DFT results

Task: estimate the HSE06 result for the aluminum indium phosphide Al5InP6 [No. 8].
Answer: theoretical band gap 2.29 eV

Q: What does PBE+D3(BJ) give for an atomically thin sheet of Hf2ZrSe3Te3 [No. 8] (1-layer)?
A: The theoretical band gap is 0.00 eV.

Q: What does PBEsol give for PNbS4 [I-4]?
A: The theoretical band gap is 0.00 eV.

Task: estimate the HSE06 result for Ti2CTe2 [No. 69].
Answer: theoretical band gap 0.00 eV